{"compound": "CuCdIn4 (100) surface", "space_group": "P4/mcc", "method": "r²SCAN", "remark": "on (100), nearest to In", "energy of CO2's fragments side by side in r2SCAN [eV]": 1.20}
{"compound": "TiTa6W5 (001) surface", "space_group": "Immm", "method": "r²SCAN", "remark": "on the TiTa2W side of (001), C next to Ta, Ti and W, O to Ta and Ti", "energy of CO2's fragments side by side in r2SCAN [eV]": -5.48}
{"compound": "MnCo7", "space_group": "Fm-3m", "system": "(111) surface", "method": "r²SCAN", "remark": "on the MnCo3 side of (111), C next to Co, O to Co and Mn", "energy of CO2's fragments side by side in r2SCAN [eV]": -1.31}
{"compound": "ScNiGa5", "space_group": "P4/mmm", "system": "(112) surface", "method": "r²SCAN", "remark": "on (112), C nearest to Ga, O to Ga and Sc", "energy of CO2's fragments side by side in r2SCAN [eV]": -0.30}
{"compound": "Chevrel-type CdMo6Se8 (10-11) surface", "method": "r²SCAN", "remark": "on (10−11), C nearest to Cd, O to Mo", "energy of CO2's fragments side by side in r2SCAN [eV]": 1.24}